Computed values

MnGe2O6 in Pnnm by HSE06 hybrid DFT → formation enthalpy -1.67 eV per atom
LaCuO3(1 1 -1) in P2_1/c by r²SCAN+U → surface energy 0.77 J m⁻²
V2Ga5 in P4/mbm by r2SCAN meta-GGA → magnetization M 0.00 Bohr magnetons per atom
CaMg2Bi2 in P-3m1, (10-11) surface by r2SCAN meta-GGA → surface energy 0.41 J m⁻²
C16H20B2N2 in P-1 by r²SCAN+D4 → K_0 12 GPa
Na2CaTa2Nb2O8 in P2/m by r2SCAN meta-GGA → volume 11.6 Å³ per atom
Mg2TeS in P6_3/mmc by r²SCAN+rVV10 → K_0 63 GPa
Ca2HgGe in Fm-3m by HSE06 hybrid DFT → calculated E_g^dir 0.05 eV
CuMgPt2O6 in Cmmm, temperature: 300 by Boltzmann equation in the hybrid HSE06 → average phonon linewidth as a percentage of frequency at room temperature from a BTE calculation at the HSE06 level 1.39 %, HSE06 BTE fraction of phonon thermal conductivity arising from intermode tunneling at room temperature 0.95 %
Al4Rh2O9 in P-3c1 by r2SCAN meta-GGA → K_0 252 GPa
Fe2CoPt in P4/mmm by r2SCAN meta-GGA → calculated energy band gap 0.00 eV
Be4Si2PN7 in C2 by HSE06 hybrid DFT → calculated energy band gap 4.85 eV
Ni3GeTe2 in P6_3/mmc by r²SCAN+rVV10 → magnetization M 0.00 Bohr magnetons per atom
DyMgNi4 in F-43m by r²SCAN, for the best-conducting or the mean polarisation (remark: above a zero of ε1 at 0.43 eV that is too damped to count) → lowest plasmon energy (best-conducting or mean polarization) 8.87 eV
MgNiH3 in Pm-3m by GGA-PBEsol → shear modulus of elasticity 45 GPa, Young's modulus E 119 GPa
Co3Ti15N11 in P4/mmm by r²SCAN, for the best-conducting or the mean polarisation (remark: above a zero of ε1 at 2.24 eV that is too damped to count) → lowest plasmon energy (best-conducting or mean polarization) 12.61 eV